Simulation summary

HSE06 on r2SCAN geometries gives a Ga atom (bonded to 4 O; 3.54 Å from the defect) at interstitial H (charge +1; as a hydroxyl; nearest metals Ga at 2.3 Å, In at 2.5 Å, Zn at 2.5 Å, In at 2.8 Å and In at 3.4 Å) in amorphous-phase InGaZnO4 (remark: such values missed their lab check; a learned potential made the glass; includes a lasting rearrangement of the glass) a ⁷¹Ga quadrupolar coupling constant C_Q of -14.2 MHz.
DD-PBE0 gives H interstitial in amorphous In-Al-O (In:Al = 2:1) (mean over sites, Fermi level at the conduction band minimum, against ½H2) (remark: a learned potential made the glass; not checked against measurements; some of its traps are shallow in r2SCAN, and may ionise in a larger cell) a formation energy of the defect in the -1 charge state of 0.04 eV.
DFT (r2SCAN) gives the O-N pair (O_{i}–N_{Ge}) in diamond-cubic Ge (space group Fd-3m) (at the measured lattice, charge 0, C1 symmetry, atom: the defect's N, with 3 Ge as neighbours) (remark: the cell may be too small) a highest single-atom vibrational wavenumber with all other atoms frozen of 616 cm^-1, a single-atom vibrational frequency along the axis of intermediate stiffness with all other atoms frozen of 514 cm^-1 and a lowest principal Einstein frequency of the atom with the rest of the lattice held fixed of 226 cm^-1.
hybrid DFT (HSE06) predicts that the Na-Ga pair (Na_{Mg}–Ga_{Mg}) in rock-salt MgO (charge -1, spin 1/2, about C2v symmetry, nucleus: Na with 6 O at 2.21 to 2.23 Å, part of the defect, 2.89 Å from the atom with the most spin) (remark: this charge is never the stable one; the isotropic part lacks core polarization) has a ²³Na A-tensor eigenvalue with the smallest absolute value of 2.12 MHz, an intermediate-magnitude principal value of the ²³Na hyperfine tensor of 2.30 MHz and a largest-magnitude principal value of the ²³Na hyperfine tensor of 3.43 MHz.
RPBE//rev-vdW-DF2 gives the surface reaction CHCHCO_ads → CHCHC_ads + O_ads on single-crystal Ir(100) a reaction barrier measured from the adsorbed reactant of 1.11 eV.
RPBE//rev-vdW-DF2 gives CH3C(C)CH3(ads) → CH3C(C)CH2(ads) + H(ads) on RuAl(110) with mixed Al/Ru termination (remark: not checked against measurements) a reaction energy with each species adsorbed separately of -0.13 eV.
DFT (r2SCAN) predicts that wurtzite ZnO with indium substituted on 12.5% of cation sites and a compensating cation-vacancy concentration of 6.25% of cation sites (stress-free, one quasi-random Zn39In6O48 cell, uniform polarization reversal through the layered hexagonal structure) (remark: not checked against measurements) has a polarisation switching barrier of 62.0 meV per formula unit, an E_reversed − E_initial (dopants fixed in place) of 7.8 meV per formula unit and a ferroelectric polarization Ps along c, half of the total reversal 2P_s of 66.4 μC cm⁻².
rev-vdW-DF2 gives an ordered monolayer of the thiol C11H25NS (R-SH → RS* + H*, R = 11-aminoundecyl, H* on a surface anion) on clean monoclinic ZrO2(-111) (2.25 molecules per nm², 1 per cell) (remark: not checked against measurements) a per-molecule reaction energy ΔEr (from the uncoated surface and gaseous reactant, ΔEr < 0 favorable) of -2.39 eV and a grafting energy per unit area from the vapour onto the ungrafted surface (negative = favourable) of -5.4 eV/nm².
PBEsol on rescaled r2SCAN geometries (VASP) gives Si on Al's site at the coherent twin boundary on (111) in Al3Sc (space group Pm-3m) (a mirror twin, relative to its site in the bulk) (remark: not checked against measurements) a segregation energy at a site with 8 aluminum and 4 scandium neighbours, 0.0 Å from the fault centre of -0.111 eV and a segregation energy at a site with 8 aluminum and 4 scandium neighbours, 2.3 Å from the fault centre of 0.011 eV.
DFT (PBEsol) gives Ga at the Mo(110)/β-Si3N4(0001) coincidence interface (one solute atom per 1.05 nm², matched at 15:2 surface cells, rotated by 19.5°, Si3N4 strained by 3.6% and 1.5%) (remark: the same calculation in r2SCAN missed its lab check; an idealized interface, with no sites tried inside the Si3N4; the fracture surfaces are metastable; the parted face has a broken bond, near which the guest sits; includes a transfer of charge that parted faces wouldn't have) a solute-induced change in the work of separation per solute atom in the Rice-Wang model, solute on the Si3N4 side after fracture (negative = embrittling) of -1.46 eV.
r2SCAN-D4/SMD//B3LYP-D4 gives the aqueous oxidation of the Si-H bond of SiH(GeH3)(OH)-H (a cluster model of SiGe) by H2O2 (3 further explicit waters, etchant at 1 mol/L, multistep oxidation) (remark: this method missed its lab check) a Gibbs free energy barrier at 25 °C (largest rise from the reactants or any preceding minimum) of 70.0 kJ mol⁻¹ and a base-10 logarithm of the per-bond Eyring rate in s⁻¹ at 25 °C and an etchant concentration of 1 mol L⁻¹ of 0.5.
transition-state theory with Eckart tunneling on PW6B95-D3(BJ)//ωB97X-D3(BJ) gives the exchange reaction Si(CH3)3(OCH3)(g) + Al(CH3)3(g) → Si(CH3)4(g) + Al(CH3O)(CH3)2(g) (remark: not checked against measurements) a log10 k_HPL at 100 °C (k in cm³/molecule/s) of -23.2, a log10 k_HPL at 200 °C (k in cm³/molecule/s) of -21.7, a log10 k_HPL at 300 °C (k in cm³/molecule/s) of -20.7 and a log10 k_HPL at 400 °C (k in cm³/molecule/s) of -20.0.
PBEsol on r2SCAN geometries predicts that an extra Ir atom in porous organosilicate glass (SiCOH) with two methyl groups to three Si (mean over cells' lowest sites) (remark: not checked against measurements; the glass is a bond-switching model; inside a band) has a double donor level (2+/+) above Ev of -0.80 eV.
DFT (r2SCAN) predicts that the Cl interstitial in cubic Y2O3 (in the lowest form on its migration path) (remark: a rival form or path lies close; not checked against measurements) has a P_min (q = +1, EF at VBM), lowest principal value of the elastic dipole tensor Pij (P > 0 for expansion) of 14.2 eV, an elastic dipole P_mid (intermediate eigenvalue, positive for outward expansion of the crystal), charge +1, EF = VBM of 18.2 eV and a P_max(q = +1, EF = E_VBM), largest eigenvalue of the elastic dipole tensor (positive = expansion) of 21.6 eV.
r2SCAN+rVV10//rev-vdW-DF2 predicts that the reaction AlH3(N(CH3)3)* → AlH3* + N(CH3)3* on Al-terminated Al3Ti(110) precovered with 15.0 F per nm² (1.4 nm² cell) (remark: the same calculation in rev-vdW-DF2 missed its lab check on clean surfaces' barriers; the surface itself rearranges; the layer rearranges into a lower form than its reference; an adsorbed state may be short-lived; it may split as it lands; counts from the reactant's rearranged layer; may include a further rebuilding of the surface) has a reaction barrier measured from the adsorbed reactant of 1.50 eV.
r2SCAN on r2SCAN+rVV10 geometries gives reacted GaMe3 (split into C2H6Ga (on Ge) and CH3 (on Si)) on bare Si0.5Ge0.5(100) in the p(2×2) buckled-dimer reconstruction (coverage 0.82 per nm²) (remark: one random arrangement of the alloy; other products may be lower) a ΔE_vac relative to the adsorbate-free surface of -0.54 eV.